CuBiSbAs (P4/mmm) | r²SCAN | net moment 0.00 μB/atom
Ba<sub>3</sub>RuO<sub>7</sub> (P4/mbm) | r²SCAN | net moment 0.00 μB/atom
Cu<sub>8</sub>Hg<sub>3</sub>WSi<sub>4</sub>Te<sub>8</sub>Se<sub>8</sub> (P1) | r²SCANh | net moment 0.06 μB/atom
Cs<sub>3</sub>GeSe<sub>3</sub> (C2/c) | r²SCAN+rVV10 | net moment 0.00 μB/atom